First-principles data

Ba4Ir (space group I41/amd) by r²SCAN+rVV10 → net spin moment 0.0 μ_B/atom
Mn2ScNbO6 (space group R3) by r²SCAN+U → heat of formation -2.9 eV per atom